Calculated properties

## ScInZr2C4 [Cmmm], on the lattice of ScInZr2N4
HISS results
mean density of states in a window of roughly ±0.2 eV centred on E_F: 0.398 states/eV per atom

## Nb2Co [I4/mcm], -1.5% biaxial strain in the (110) plane
r²SCAN+rVV10 results
mean density of states in a window of roughly ±0.2 eV centred on E_F: 0.845 states/eV per atom
E_strain: 5.233 meV/atom
mean biaxial stress (tension positive): -3.901 GPa

## TiNb2Mo3 [Cmm2], +3.6% biaxial strain in the (100) plane
LDA results
mean density of states in a window of roughly ±0.2 eV centred on E_F: 1.084 states/eV per atom

## Sc4Ru3In [P4/mmm]
HSE12s results
mean density of states in a window of roughly ±0.2 eV centred on E_F: 0.443 states/eV per atom